Calculated properties

Calculations on the reactant complex of the gas-phase abstraction Al(CH3)2Cl + H → Al(CH3)2 + HCl (doublet) with ωB97X-D3(BJ) yield a r_Al–Cl (bond cleaved in the reaction) of 2.12 Å, a Mayer bond order of the reaction's scissile Al–Cl bond of 1.10, a r(H–Cl) for the bond made in the reaction of 3.15 Å and a H-Cl Mayer bond order (bond formed by the reaction) of 0.00. Calculations on Ru in place of one Si atom 2.3 Å below the Mo/Si-terminated tetragonal MoSi2(110) surface with r2SCAN+rVV10 on rescaled rev-vdW-DF2 geometries (remark: the same calculation in rev-vdW-DF2 missed its lab check on pure metals) yield a formation energy of substitutional Ru on the Si site (referenced to the elemental solids) of 2.64 eV and a segregation energy ΔE_seg referenced to a like site 4.5 Å beneath the surface (negative values favour this site) of -0.82 eV.